Simulation summary

| Formula | Space group | System | Theory | Remark | Result |
|---|---|---|---|---|---|
| amorphous InGaZnO4 | - | In atom (bonded to 6 O; 3.79 Å from the defect) at an O vacancy (charge 0; the missing O was bonded to 2 In and 2 Zn; nearest metals In at 1.4 Å, Zn at 1.8 Å, In at 2.4 Å, Zn at 2.8 Å and In at 3.8 Å) | r2SCAN | such values missed their lab check, which had only other elements; a learned potential made the glass | C_Q (e²qQ/h) of ¹¹⁵In 230 MHz; electric-field-gradient (EFG) asymmetry η 0.27 |
| clean TiN(100) | - | reaction [C3H7Cl2Si]* + MoCl5 → Cl* + [C3H7Cl2Si]MoCl4* at a full inhibitor layer of trichloro(propyl)silane (bound by Si(nPr)Cl3 → SiC3H7Cl2* + Cl*; 1.7 per nm²), 1.78 nm² cell, gas at 10 Pa | transition-state theory on optB88-vdW//r2SCAN+rVV10 | not checked against measurements; from a constrained structure, not a true saddle; the top lies beyond the product, and no barrier on the way was located; with estimated vibrations | log10 of the site-normalized forward reaction rate in s⁻¹ at 400 °C, treating the reaction as irreversible 4.1 |
| the gas-phase dissociation RhO3 → RhO2 + O | - | - | r2SCAN-D4//ωB97X-D3(BJ) | not checked against measurements; the double hybrid and the other functionals disagree | BDE(0 K) 3.74 eV |
| 4H-SiC(0001), with one OH on each top Si atom | - | HfCl4 adsorbed, 0.98 nm² cell, gas at 10 Pa | transition-state theory on HSE06-D3(BJ)//r2SCAN+rVV10 | not checked against measurements; on the hexagonally stacked one of this polytype's two terraces | log10 of the equilibrium site occupancy (fraction of sites) by the intact molecule at 250 °C, neglecting reactions -2.2 |
| In-Ga-Zn oxide (amorphous, 2:1:1 metal atomic ratio) | - | In atom (bonded to 5 O; 3.48 Å from the defect) at an O vacancy (charge +2; the missing O was bonded to 3 In; nearest metals In at 2.2 Å, In at 2.5 Å, Ga at 2.7 Å, Zn at 2.7 Å and Zn at 2.8 Å) | r2SCAN | not checked against measurements; a learned potential made the glass; includes a lasting rearrangement of the glass; without the cell's charged background, about 0.2 eV higher per unit of positive charge; with the core hole its sign may differ | In 1s BE shift (initial state only) vs. mean In BE of the defect-free film 0.67 eV; initial-state In 1s core-level binding energy shift relative to the same atom in the defect-free structure 0.42 eV |
| ScF3(100) surface at a six-coordinate site | - | reaction Sc* + 3 F* + 2 Al(CH3)3(g) → Sc vacancy + ScF(CH3)2(g) + 2 AlF(CH3)2(g) at a top Sc atom (originally bonded to 6 F), 1.62 nm² cell | r2SCAN+rVV10 | this method missed its lab check on which materials etch; includes a rearrangement of the surface; the vacancy's form may be peculiar to r2SCAN+rVV10 | total reaction energy per atom removed 5.61 eV |
| the gas-phase reaction Cr(C2Me2)(CO)5 → Cr(C2Me2)(CO)4 + CO | - | C2Me2: 2-butyne | r2SCAN-D4//PBE0-D3(BJ) | this method missed its lab check | reaction enthalpy for bond cleavage at 298 K 76.8 kJ mol⁻¹ |
| amorphous HfO2 surface bearing 6.7 OH groups per nm² | - | inhibitor layer of hexamethyldisilazane (bound by SiMe3(NHSiMe3) + H* → SiC3H9* + SiC3H11N), 1.19 nm² cell | ωB97M-V//r2SCAN+rVV10 | r2SCAN+rVV10 missed its lab check on layers' densities and losses; one patch of a glass that a learned potential made; this layer may not form | differential reaction energy per molecule between coverages of 0 and 0.8 nm⁻² -0.84 eV; differential reaction energy per molecule between coverages of 0.8 and 1.7 nm⁻² -0.92 eV; differential reaction energy per molecule between coverages of 1.7 and 2.5 nm⁻² -0.55 eV; differential reaction energy per molecule between coverages of 2.5 and 3.3 nm⁻² -0.41 eV |
| WO3 | P2_1/c | silicon on the tungsten site (SiW) | r2SCAN | this charge state isn't settled | nearest-neighbour Si–O distance, charge state +1 1.65 Å; off-centre displacement of the Si atom at charge +1 0.59 Å; nearest-neighbour Si–O distance, charge state -2 1.70 Å; off-centre displacement of the Si atom at charge -2 0.03 Å |
| the gas-phase dissociative ionization e⁻ + NbOCl2 → NbOCl + Cl⁺ + 2 e⁻ | - | - | ωB97M-V//ωB97X-D3(BJ) | not checked against measurements | reaction threshold energy from thermochemistry at 0 K 17.80 eV |
| gas-phase dissociation ZnEtF → ZnF + C2H5 | - | - | CCSD(T)//ωB97X-D3(BJ) | not checked against measurements | BDE(0 K) 3.14 eV |
| As2Se3 | C2/m | magnesium on the arsenic site (MgAs), on the 4i site with 6 Se neighbours at a mean 2.68 Å | r2SCAN+rVV10 | - | nearest-neighbour Mg–Se distance, charge state -1 2.66 Å; off-centre displacement of the Mg atom at charge -1 0.10 Å |
| ZrSi2 | Cmcm | V_Zr–V_Si complex | RPBE | not checked against measurements | binding energy of the complex (positive means attraction) for Si vacancy and Zr vacancy -0.22 eV |
| Ru2Si | Pnma | - | RPBE + Boltzmann transport | the same calculation in r2SCAN missed its lab check; the mean free path is too short for Boltzmann transport to be reliable | electron-phonon resistivity at 673 K along [100] 147 uOhm cm; phonon-limited electrical resistivity along b at 673 K 70.2 uOhm cm; phonon-limited electrical resistivity along c at 673 K 129 uOhm cm; phonon-limited electrical resistivity at 673 K, averaged over directions 104 uOhm cm |
| O-deficient, Ca-doped monoclinic HfO2 (P21/c), 3.12% of cation sites holding Ca and 1.56% of O sites empty for charge neutrality | - | clamped to the polar phase's (111) plane at +2% biaxial strain, in its own lowest orientation, one quasi-random Hf31CaO63 cell | r2SCAN+rVV10 | not checked against measurements | mean strain-clamped static permittivity, electronic plus ionic 18.1; strain-clamped static relative permittivity normal to the film, long axis at about 55° and twofold axis at about 55° to the normal, which lies in the obtuse angle 19.2; orientationally averaged ε_∞ 4.65; smallest principal component of the clamped static dielectric tensor 15.4; intermediate principal component of the static permittivity tensor (clamped) 19.2; highest principal static relative permittivity at constant strain 19.7 |
| γ′-Cu3Al | - | with the a axis shorter than b | r2SCAN | not checked against measurements | G/A (ballistic) across (111) 0.983 ×10¹⁵ S/m²; orientation-averaged ballistic conductance per unit area 0.975 ×10¹⁵ S/m² |